First-principles data

bond scission of adsorbed CHCHO that gives C2H2* and O* on ruthenium (0001) by RPBE//rev-vdW-DF2 -> activation energy (Ea) relative to the adsorbed reactant state 1.19 eV